[DFT (LDA)] MgSiO3 post-perovskite (space group Cmcm), Ir substituting for Mg, 1 in 6 (remark: doubtful: it includes the strain energy of another functional's geometry): ΔE_sub = 9.1 eV
[hybrid DFT (HSE06)] In1 N6 Sc2 Y3 (space group Cm), substitutional Pb on the Y site (site 2 of 3), 1/6 substitution (remark: doubtful: it includes the strain energy of another functional's geometry): ΔE_sub = 6.6 eV
[DFT (r2SCAN)] Sn1 Ti3 (space group Pm-3m), substitutional Sb on the Sn site, 1/8 substitution: ΔE_sub = -0.4 eV
[mBEEF] SnGeSi4 (space group Pm), B substituting for Si (site 4 of 8), 1 in 16 (remark: doubtful: it includes the strain energy of another functional's geometry): ΔE_sub = 0.9 eV
[SevenNet-l3i5 (machine-learned potential)] MgSnGe2O6 (space group R3), Ga substituting for Ge (site 2 of 2), 1 in 8: ΔE_sub = -0.3 eV
[DFT (r2SCAN)] Al1 Co4 Y1 (space group P-6m2), substitutional Pt on the Co site (6-fold site), 1/24 substitution: ΔE_sub = -0.9 eV
[DFT (r2SCAN)] Bi2 Sn1 Zn1 (space group I-42d), substitutional Pb on the Sn site, 1/8 substitution: ΔE_sub = 0.2 eV
[SCAN+rVV10] MoAlB4 (space group Immm), S substituting for B, 1 in 16 (remark: doubtful: it includes the strain energy of another functional's geometry): ΔE_sub = 3.7 eV
[DFT-PBEsol] ordered Sn0.4Ge0.6 (space group Cm), substitutional As on the Sn site (site 1 of 4), 1/12 substitution: ΔE_sub = 0.5 eV
[hybrid DFT (HSE06)] Co7 Rh1 (space group P-6m2), substitutional Ir on the Co site (site 1 of 3), 1/21 substitution (remark: doubtful: the cell isn't fully relaxed): ΔE_sub = -1.1 eV
[r2SCAN+SOC] Ca3 Ge4 Pt2 Rh2 (space group C2/m), substitutional In on the Ge site (3-fold site), 1/12 substitution (remark: doubtful: it includes the strain energy of another functional's geometry): ΔE_sub = 0.7 eV
[DFT-PBEsol] WVS2Te2 (space group P-6m2), In substituting for V, 1 in 4 (remark: doubtful: it includes the strain energy of another functional's geometry): ΔE_sub = 2.8 eV